compound	symmetry	case	method	remark	result
HfO16Ti6Zr	No. 1	-	GFN1-xTB (tight binding)	doubtful	hole mass (harmonic mean over directions) 1.645 m_e
MoSeTe	-	isolated sheet	LDA	-	hole mass (harmonic mean over directions) 0.856 m_e
Ca2N2Zn	No. 139	-	optB88-vdW	-	hole mass (harmonic mean over directions) 0.777 m_e
CsRb3H4	Pm-3m	-	PBEsol	-	hole mass (harmonic mean over directions) 0.722 m_e; shear modulus (Hill average) 8.50 GPa; Young's modulus (Hill average) 20.56 GPa; highest zone-centre vibration of the computed cell 594.8 cm⁻¹; energy of mixing from RbH and CsH in the Fm-3m structure 9.252 meV/atom
Sc2InCu3O6	C2/m	-	PBEsol	doubtful	hole mass (harmonic mean over directions) 2.549 m_e
InN5Sc3Y	No. 44	-	PBEsol	-	hole mass (harmonic mean over directions) 0.482 m_e
Ag3TeS3Cl	R3m	-	AM05	-	hole mass (harmonic mean over directions) 0.928 m_e
Li4Cl3Br	C2/m	-	PBEsol	doubtful	hole mass (harmonic mean over directions) 1.026 m_e
B3P2As	I-4m2	-	GLLB-SC	-	hole mass (harmonic mean over directions) 0.269 m_e
Ga3InS3Se	No. 156	-	PBE+D3(BJ)	-	hole mass (harmonic mean over directions) 0.343 m_e
Si11Sn	No. 5	-	PBE	-	hole mass (harmonic mean over directions) 0.211 m_e
AlGa2InLi4O8	No. 5	-	PBE+D3(BJ)	-	hole mass (harmonic mean over directions) 1.761 m_e
CsKBr2	R-3m	-	WC	-	hole mass (harmonic mean over directions) 1.405 m_e
CdCl4Mn	No. 10	-	PBE+U	doubtful	hole mass (harmonic mean over directions) 1.597 m_e
CGeO6Si	No. 3	-	LDA	doubtful	hole mass (harmonic mean over directions) 1.621 m_e
Ge2O6Ti	No. 5	-	LDA	doubtful	hole mass (harmonic mean over directions) 3.949 m_e
GaInSeTe	No. 5	-	PBE	-	hole mass (harmonic mean over directions) 0.450 m_e
ordered Mg0.75Cd0.25S	No. 221	-	LDA	doubtful: the gap is so narrow that the bands may be inverted	hole mass (harmonic mean over directions) 0.332 m_e
Ba2O9PbTiZr2	No. 156	-	PBE	doubtful	hole mass (harmonic mean over directions) 1.508 m_e
InGaSe2	P-3m1	-	r2SCAN+rVV10	-	hole mass (harmonic mean over directions) 0.246 m_e
Mg2Cd2Zn3HgTe8	Cm	-	r²SCAN	-	hole mass (harmonic mean over directions) 0.265 m_e; energy of mixing from MgCdHg2Te4 and MgCdZn2Te4 in the Pmm2 structure 1.292 meV/atom
As2Ga2In3P3	No. 44	-	r²SCAN	-	hole mass (harmonic mean over directions) 0.163 m_e
Ga3In3Se5Te	No. 8	-	r2SCAN+D3(BJ)	-	hole mass (harmonic mean over directions) 0.260 m_e
ZrGeSi2N4O2	P1	-	PBEsol	-	hole mass (harmonic mean over directions) 1.536 m_e; energy of mixing from GeSiN2O and ZrSiN2O in the Cm structure 27.03 meV/atom